Calculated properties

## amorphous oxide with a metal composition of In:Ga:Zn = 1:1:2, In atom (bonded to 6 O; to 5 O without the defect; 3.75 Å from the defect) at interstitial H (charge -1; as H on metal; nearest metals Zn at 1.6 Å, Ga at 1.8 Å, Zn at 2.9 Å, Ga at 3.0 Å and Ga at 3.3 Å)
DFT (r2SCAN) results
remark: such values missed their lab check, which had only other elements; a learned potential made the glass; usually not the lowest form at this charge; includes a lasting rearrangement of the glass
¹¹⁵In quadrupolar coupling constant C_Q: 109 MHz
quadrupole asymmetry parameter η: 0.39

## Ge(100)-(2×1), with one OH and one H on each dimer, and every OH on the same side of the row, N atom (in C6H18N3Sn; bonded to 2 C and Sn; one of 3 alike) of the adsorbed product of the step O-H* + Sn(NMe2)4 → O-Sn(NMe2)3* + HNMe2, coverage 0.78 per nm²
HSE06 ΔSCF on r2SCAN+rVV10 geometries results
remark: not checked against measurements; the product may have lower forms
N 1s CLS w.r.t. N coordinated to 2 C and 1 Sn in a free Sn(NMe2)4 molecule: -0.34 eV

## Ta(110) bearing 0.8 terrace F per nm², etch step *Ta + *F → TaF(g) (the Ta is an adatom, and takes F from the terrace), surface area of 1.23 nm² per cell
r2SCAN+rVV10 results
remark: not checked against measurements; its electronic state is in doubt
E_rxn to the isolated products: 6.46 eV
energy change on desorption of the gaseous product: 6.30 eV

## monoclinic HfO2 [P21/c], Os on Hf's site, charge -3, spin 1/2, about C1 symmetry, nucleus: O with 3 Hf at 2.05 to 2.14 Å, 3.21 Å from the atom with the most spin
PBEsol on HSE06 geometries results
remark: this charge is never the stable one
isotropic hyperfine parameter a for ¹⁷O: -1.30 MHz
¹⁷O anisotropic hfi parameter (A∥ − a)/2: -0.95 MHz
CQ(¹⁷O): 0.76 MHz
spin-up minus spin-down electron count in the atom's Voronoi cell: 0.006 electrons

## bare Mo(110) slab, surface Mo atom (bonded to 10 Mo, and to I and Ti of the adsorbate; 0.1 Å above the adsorbate-free surface's top heavy atom; one of 2 alike) beside intact adsorbed TiI4, θ = 0.89 nm⁻²
PBEsol ΔSCF on r2SCAN+rVV10 geometries results
remark: its lab check passed, but had no case like this; partly dissociated, with a bond stretched by over 18%; at best metastable, as a reacted form is lower
Mo 3d5/2 core-level binding energy (CLBE, Fermi-level reference, aligned to one measured peak): 227.78 eV
Mo 3d5/2 core-level shift with respect to the substrate line: -0.12 eV

## amorphous oxide with a metal composition of In:Ga:Zn = 5:1:6, O atom (of a hydroxyl; neighbours In at 2.24 Å (which has 6 O), In at 2.25 Å (5 O), Zn at 2.27 Å (5 O); H at 0.970 Å; 0.97 Å from the defect) at interstitial H (charge +1; as a hydroxyl; nearest metals In at 2.6 Å, In at 2.6 Å, Zn at 2.7 Å, Zn at 2.7 Å and In at 3.0 Å)
HSE06 on r2SCAN geometries results
remark: such values missed their lab check; a learned potential made the glass
C_Q (e²qQ/h) of ¹⁷O: -6.29 MHz
quadrupole asymmetry parameter η: 0.79

## amorphous HfF4, ligand transfer F* + Ga(CH3)3 → CH3* + GaF(CH3)2, which hands CH3 to a top Hf atom (originally bonded to 6 F), 1.39 nm² cell
rev-vdW-DF2//r2SCAN+rVV10 results
remark: r2SCAN+rVV10 missed its lab check on barriers; a higher saddle may lie on the way; a more strongly bound state lies off this path; one site of one small amorphous model
overall barrier including desorption (largest rise from any state to a later one): 1.59 eV

## silicon diffusion along the (11-22)[1-100] symmetric tilt grain boundary in hexagonal close-packed ruthenium
DFT (r2SCAN) results
remark: this method missed its lab check
diffusion activation energy along [1-100], including any defect formation: 3.74 eV
diffusion activation energy along [11-2-3], including any defect formation: 3.52 eV
minimum activation energy over directions, referenced to bulk diffusion: -0.80 eV
ΔQ + E_seg for the direction of lowest activation energy, with ΔQ = Qgb − Q_bulk: -1.13 eV